Simulation summary

Ga-Zn-O in the amorphous phase (Ga:Zn at. ratio 2:1), O atom (bonded to 2 Ga and 1 Zn; 2.92 Å from the defect) at interstitial H (charge -1; as H on metal; nearest metals Ga at 1.6 Å, Zn at 1.9 Å, Ga at 3.0 Å, Ga at 3.3 Å and Ga at 3.6 Å) by r2SCAN (remark: such values missed their lab check; a learned potential made the glass; usually not the lowest form at this charge; includes a lasting rearrangement of the glass) -> quadrupole coupling C_Q of ¹⁷O 5.35 MHz, field-gradient asymmetry η 0.58
product complex of the gas-phase protolysis Mo((CH3)3CN)2(N(CH3)2)2 + CH3OH → Mo((CH3)3CN)2(N(CH3)2)(CH3O) + HN(CH3)2, calculated as a singlet by ωB97X-D3(BJ) -> H-N distance (bond that the reaction forms) 1.01 Å, H-N Mayer bond order (bond that the reaction forms) 0.94
Ga-Zn-O in the amorphous phase (Ga:Zn at. ratio 1:1), Ga atom (bonded to 4 O; 3.41 Å from the defect) at interstitial H (charge -1; as H on metal; nearest metals Ga at 1.6 Å, Ga at 2.5 Å, Zn at 2.7 Å, Ga at 2.8 Å and Zn at 3.0 Å) by r2SCAN (remark: not checked against measurements; a learned potential made the glass; usually not the lowest form at this charge; includes a lasting rearrangement of the glass; without the cell's charged background, about 0.2 eV higher per unit of positive charge; with the core hole its sign may differ) -> initial-state Ga 1s binding-energy shift (relative to its element's mean in the defect-free film) -0.47 eV, initial-state Ga 1s binding-energy shift (relative to the same atom without the defect) -0.43 eV
pristine Al(110) after an uptake of 1.1 O atoms nm⁻², recoil ejection of O from the surface, topmost O, bonded to 3 Al atoms of the slab, initial velocity along the outward normal, 0.90 nm² supercell, T = 0 K by r2SCAN+rVV10 on r2SCAN geometries (remark: the same calculation in r2SCAN missed its lab check on differences between elements' cohesive energies) -> frozen-atom removal energy (to take neutral O far away with every atom frozen) 7.17 eV
elementary step CH3NHCH2CH2N(CH3)CH3* + * → CH3N(CH3)CH2CH2NCH3* + H* on Ni2Al3(10-11) with Al termination by rev-vdW-DF2 (remark: this method missed its lab check) -> activation barrier from the adsorbed reactant 0.68 eV, energy of the transition state relative to the gas-phase reactant -1.21 eV
monoclinic hafnia [P2_1/c, No. 14], complex of a substitutional fluorine impurity at the oxygen site and a substitutional lanthanum impurity at the hafnium site (F_O–La_Hf), global-minimum configuration found for each charge state by r2SCAN (remark: the supercell may bias an open shell's anisotropy; not checked against measurements) -> lowest principal value of the elastic dipole (positive if it expands the crystal) (charge +1, Fermi level at the valence band top) 9.9 eV, middle principal value of the elastic dipole (positive if it expands the crystal) (charge +1, Fermi level at the valence band top) 19.1 eV, highest principal value of the elastic dipole (positive if it expands the crystal) (charge +1, Fermi level at the valence band top) 26.6 eV
pre-reaction complex of the gas-phase silylation MoI4 + SiHCl3 → Mo(SiCl3)I3 + HI, S = 1 by ωB97X-D3(BJ) -> Mo-I distance (bond that the reaction breaks) 2.53 Å, Mo-I Mayer bond order (bond that the reaction breaks) 1.27, H-Si distance (bond that the reaction breaks) 1.46 Å, H-Si Mayer bond order (bond that the reaction breaks) 0.93, Mo-Si distance (bond that the reaction forms) 4.51 Å, Mo-Si Mayer bond order (bond that the reaction forms) 0.00
rutile TiO2 [P42/mnm], Cr on Ti's site, net spin 1 μB at charge +1 and 2 μB at charge 0 by HSE06 (remark: depends on the cell's size; the host also self-traps holes; such energies were too low in their lab check) -> vertical photoionization energy (hole release from charge +1) 1.87 eV
OH-covered a-InGaZnO4 with 6.9 OH sites per nm², reaction O-H* + O-TiCl3* → (O)2TiCl2* + HCl (later ligand exchange; following O-H* + TiCl4 → O-TiCl3* + HCl; the grafted Ti is bonded to one O and one OH of the surface), simulation box cross-sectional area: 1.16 nm2 by HSE06-D3(BJ)//r2SCAN+rVV10 (remark: one patch of a glass that a learned potential made) -> lowest unoccupied level of the slab (after the step, with any gaseous product gone, relative to vacuum) -4.35 eV
CH3/Ru(0001) precovered with hfac at a density of 1.3 nm⁻², 1.59 nm² cell, hfac: hexafluoroacetylacetonate by RPBE//rev-vdW-DF2 (remark: the same calculation in rev-vdW-DF2 missed its lab check on clean surfaces; the clean surface's cell may differ in width) -> change in adsorption energy from the clean surface (positive if weaker) -0.04 eV
zinc-blende indium(III) phosphide [F-43m, No. 216], complex of a substitutional nitrogen impurity at the phosphorus site and a phosphorus antisite on the indium site (N_P–P_In), charge +1, spin 1/2, about C3v symmetry, nucleus: N with 3 In at 2.21 Å, part of the defect and with the most spin by HSE06 (remark: this charge is never the stable one) -> principal ¹⁴N hyperfine value (smallest in size) -1.53 MHz, principal ¹⁴N hyperfine value (middle in size) -1.53 MHz, principal ¹⁴N hyperfine value (largest in size) 112 MHz, core-polarization part of the isotropic ¹⁴N hyperfine coupling -41.6 MHz
the reaction Al(CH3CH(CH2)CH3)3Cl* → Al(CH3CH(CH2)CH3)2Cl* + CH3CH(CH2)CH3* on Al/Ru-terminated RuAl(110) by r2SCAN+rVV10//rev-vdW-DF2 (remark: the same calculation in rev-vdW-DF2 missed its lab check; a lower path, on which other bonds change too, may exist; the slab's lower magnetic state isn't used) -> activation barrier from the adsorbed reactant 0.72 eV
MgZnO2 (Pmc21) with Sb on 3.12% of the Mg sites (6.6×10²⁰ cm⁻³), ordered alloy, periodic array of neutral dopants, at the undoped r2SCAN lattice, no spin-orbit coupling by r2SCAN (remark: not checked against measurements) -> shift of the valence band edge on doping (aligned at the host's cores) -0.001 eV, spectral weight kept by the valence band edge 91 %, share of the valence band edge on Sb 0.0 %, shift of the conduction band edge on doping (aligned at the host's cores) 0.147 eV, spectral weight kept by the conduction band edge 88 %, share of the conduction band edge on Sb 5.1 %
heavily germanium-doped GaSb (F-43m, 1.1×10²¹ dopant atoms/cm³ on 6.25% of the antimony sites), periodically repeated neutral impurity, at the pure host's r2SCAN+rVV10 lattice constants, SOC not included by LAK on r2SCAN geometries (remark: the same calculation in HSE06 missed its lab check) -> calculated change in the band gap (undoped host with as many holes in jellium) -0.010 eV, rise of the absorption edge (undoped host with as many holes in jellium) 0.694 eV, optical effective mass (undoped host with as many holes in jellium) 0.356 m_e, unscreened plasma energy (undoped host with as many holes in jellium) 2.06 eV
tetragonal niobium trialuminide (NbAl3) [I4/mmm, No. 139], substitutional iron impurity at the aluminum site (Fe_Al), most stable of the symmetry-inequivalent sites, chemical-potential limits from the pure elements or the onset of spontaneous vacancies, other compounds neglected by PBEsol on r2SCAN geometries (remark: not checked against measurements) -> solution energy (Nb-rich, Fe from bulk Fe) 0.83 eV, solution energy (Al-rich, Fe from bulk Fe) 1.40 eV
reaction Ta((CH3)3CN)(N(CH3)2)3(NH3)* → Ta((CH3)3CN)(N(CH3)2)2(NH3)* + N(CH3)2* on N-terminated ε-TaN(10-11) by harmonic transition-state theory on optB88-vdW//rev-vdW-DF2 (remark: the same calculation in rev-vdW-DF2 missed its lab check on barriers; a pose with a barely broken bond is lower) -> log10 of the forward rate constant in s⁻¹ (200 °C) 12.6, log10 of the forward rate constant in s⁻¹ (300 °C) 12.6, log10 of the forward rate constant in s⁻¹ (400 °C) 12.6
In-Ga-O in the amorphous phase (In:Ga at. ratio 2:1), O atom (bonded to 3 In and 1 Ga; to 2 In and 1 Ga without the defect; 2.71 Å from the defect) at an O vacancy with one H 2.6 Å away (charge -1; as H on metal; the missing O was bonded to 3 In and 1 Ga; the metals nearest to the vacant site are In at 1.7 Å, Ga at 2.2 Å, In at 2.2 Å, Ga at 2.5 Å and Ga at 3.5 Å) by r2SCAN (remark: such values missed their lab check; a learned potential made the glass; metals trap two of the electrons, and in HSE06 such forms are almost never as stable as charge +1; the sign means little, as η is near 1) -> quadrupole coupling C_Q of ¹⁷O 1.99 MHz, field-gradient asymmetry η 0.93
gaseous TaH3CpCl by ωB97X-D3(BJ) -> dipole moment 3.97 D
HZO (HfZrO4) [Pc, No. 7], complex of a substitutional aluminum impurity at the hafnium site and a substitutional scandium impurity at the hafnium site (Al_Hf–Sc_Hf), polar orthorhombic phase, Hf and Zr in alternate (001) planes, charge -1, spin 1/2, about C1 symmetry, nucleus: Sc with 7 O at 2.04 to 2.58 Å, part of the defect, 2.58 Å from the atom with the most spin by HSE06 (remark: transition-metal guests' couplings missed their lab check; this charge is never the stable one) -> principal ⁴⁵Sc hyperfine value (smallest in size) -2.40 MHz, principal ⁴⁵Sc hyperfine value (middle in size) -5.85 MHz, principal ⁴⁵Sc hyperfine value (largest in size) -5.96 MHz, core-polarization part of the isotropic ⁴⁵Sc hyperfine coupling 0.33 MHz
reaction Ti(N(CH3)2)2Cl2* → Ti(N(CH3)2)2Cl* + Cl* on Si/Ti-terminated Ti5Si3(0001) by RPBE//rev-vdW-DF2 (remark: the program warned about an electronic state; the barrier may be far too high, as the path may not begin at the reactant's lowest pose; it probably has a faster way to split) -> activation barrier from the adsorbed reactant 0.59 eV, energy of the transition state relative to the gas-phase reactant -0.59 eV
free-standing TiO2(110) thin film (rutile, P42/mnm, 6 cation layers), 1 Ca_Ti and 1 V_O in a bare 2×1 cell of 38 Å², dopants in the first subsurface cation layer by r2SCAN+rVV10 (remark: not checked against measurements; includes a move of the O vacancy to the surface) -> solution energy (taking up rock-salt CaO and giving off rutile TiO2) 1.673 eV per Ca, change on doping in the vacuum-level step (face near the dopants minus far face) -0.31 eV
antiferrodistortive STO, complex of a substitutional magnesium impurity at the titanium site and a vacancy on the oxygen sublattice (Mg_Ti–V_O), charge +1, spin 1/2, on the O site with 4 Sr and 2 Ti at a mean 2.49 Å, about C1 symmetry, nucleus: O with 2 Ti at 1.95 to 2.23 Å and 3 Sr at 2.63 to 2.89 Å, with the most spin, mean of 2 alike by DD-PBE0 on HSE06 geometries (remark: this charge is never the stable one; some of the distortion may be the host's own) -> isotropic ¹⁷O hyperfine coupling a -39.9 MHz, axial ¹⁷O hyperfine coupling b (A∥ = a + 2b) -72.0 MHz, quadrupole coupling eQVzz/h of ¹⁷O -7.03 MHz, net spin on the atom (in its Voronoi cell) 0.457 electrons
cleavage of the Zr–O bond by aqueous F⁻ in the Zr(OH)F2-OZr(OH)3 cluster model of ZrO2, alternative path (not the lowest found) with the incoming ligand adding to the metal first, 3 extra explicit waters, 1 M etchant by ωB97M-V/C-PCM//B3LYP-D4 (remark: this method missed its lab check; the metal has fewer neighbors than in many solids, so may react far more easily than its film; the metal may hold too few waters; ωB97M-V's barriers on metals are below measured ones; forms with a further bridge, which can be much lower, were left out) -> Gibbs energy barrier at 25 °C (largest rise from the reactants or any minimum reached first) 79.7 kJ/mol
tetragonal N2TaTi [I4_1/amd, No. 141], tin interstitial defect (Sn_i), chemically ordered alloy by r2SCAN (remark: not checked against measurements; it pushes an atom of N off its site) -> solution energy (against bulk Sn) 12.77 eV
reaction Cu(hfac)(vtms)(g) + [AlCl3]2(g) + 2 H2(g) → CuAl(s) + Al(hfac)Cl2(g) + vtms(g) + 4 HCl(g), hfac: hexafluoroacetylacetonate, vtms: vinyltrimethylsilane, SiC5H12 by rev-vdW-DF2 (remark: this method missed its lab check, putting depositions too far uphill) -> electronic reaction energy 2.84 eV, reaction free energy with each gas at 1 bar (200 °C) 1.29 eV, reaction free energy with each gas at 1 bar (300 °C) 0.98 eV, reaction free energy with each gas at 1 bar (400 °C) 0.67 eV
surface step SiH3CH3* → CH3* + SiH3* on Si-terminated C54-TiSi2(111) with a preadsorbed C6H6 coverage of 1.7 nm⁻², slab area 1.82 × 10⁻¹⁴ cm² per cell by RPBE//rev-vdW-DF2 -> reverse activation barrier from the separately adsorbed products 0.69 eV, energy of the transition state relative to the gas-phase reactant 1.06 eV
monoclinic zirconium dioxide [P2_1/c, No. 14], substitutional molybdenum impurity at the zirconium site (Mo_Zr), global-minimum configuration found for each charge state by r2SCAN (remark: not checked against measurements) -> transition level above valence band (+2/+1) 1.61 eV, pressure coefficient of the transition level's height above the valence band (+2/+1) 5 meV/GPa, pressure coefficient of the transition level's depth below the conduction band (+2/+1) -4 meV/GPa
reaction Co(cyclo[CCHCHCHCH])(Cp)* → Co(Cp)* + cyclo[CCHCHCHCH]* on Co(0001) by harmonic transition-state theory on optB88-vdW//rev-vdW-DF2 (remark: the same calculation in rev-vdW-DF2 missed its lab check on barriers; an adsorbate's ring lies on the surface, and has nearly left its metal; the saddle has no imaginary mode on a rigid slab) -> log10 of the forward rate constant in s⁻¹ (200 °C) 5.3, log10 of the forward rate constant in s⁻¹ (300 °C) 6.7, log10 of the forward rate constant in s⁻¹ (400 °C) 7.6
HfSiO4 [I41/amd], F on O's site next to a vacancy of O, charge -2, spin 1/2, about Cs symmetry, nucleus: O with 1 Si at 1.75 Å and 2 Hf at 2.08 to 2.20 Å, 3.91 Å from the atom with the most spin, mean of 2 alike by r2SCAN on HSE06 geometries -> net spin on the atom (in its Voronoi cell) 0.016 electrons
Si(100)-(2×1), with one H on each dimer atom, band of the O-C stretch of CH3 bonded to O (the lower in wavenumber of 2 such; one mode per cell) at the reacting site after the step Si-H* + Hf(OMe)4 → Si-Hf(OMe)3* + MeOH, 1.2 nm² cell by PBEsol (remark: the product may have lower forms) -> harmonic wavenumber 1178 cm-1
O diffusion along the coincidence interface of Cu(111) with N-terminated wurtzite AlN(000-1), near-coincidence 13:9 cell, rotated through 13.9°, AlN layer under -2.2% and -2.2% in-plane strain by PBEsol (remark: the same calculation in r2SCAN missed its lab check; an idealized interface; some host atoms leave their sites in the lowest form; the cell's two interfaces act on each other across the thin layer) -> migration barrier of the interstitial O (along [-101]) 0.41 eV, migration barrier of the interstitial O (along [1-21]) 0.41 eV
w-aluminum nitride, complex of a substitutional gallium impurity at the aluminum site and a substitutional germanium impurity at the aluminum site (Ga_Al–Ge_Al), charge 0, spin 1/2, about Cs symmetry, nucleus: Ga with 4 N at 1.93 to 1.98 Å, part of the defect, 3.21 Å from the atom with the most spin by HSE06 (remark: this charge is never the stable one; rough, as it's sensitive to the k-mesh; the isotropic part lacks core polarization) -> isotropic ⁶⁹Ga hyperfine coupling a 0.21 MHz, axial ⁶⁹Ga hyperfine coupling b (A∥ = a + 2b) 0.25 MHz